First-principles data

[DFT-r2SCAN] Ca2HgPb [Fm-3m, cubic]: electron density of states mass = 1.6 m_e, effective density of conduction states at 300 K = 5e+19 per cm³, distance to the next conduction band = 0.00 eV, hole mass = 0.091 m_e, hole density of states mass = 0.65 m_e, effective density of valence states at 300 K = 1.3e+19 per cm³
[r2SCAN+rVV10] C12H10MnN2O6 [C2/c, monoclinic]: electron density of states mass = 12 m_e, effective density of conduction states at 300 K = 1.1e+21 per cm³, distance to the next conduction band of its spin = 0.03 eV, hole density of states mass = 21 m_e, effective density of valence states at 300 K = 2.3e+21 per cm³, distance to the next valence band of its spin = 0.00 eV